Calculated properties

Crystal & Space group & Theory & Remark & Energy of mixing ΔE_mix (reference states: Mg2GaAl3O8 and Mg2GaIn3O8, both in space group R3m) [meV/atom] \\
\hline
monoclinic Mg2GaAl2InO8 & Cm, #8 & WC & doubtful: it includes the strain energy of another functional's geometry & 41.10 \\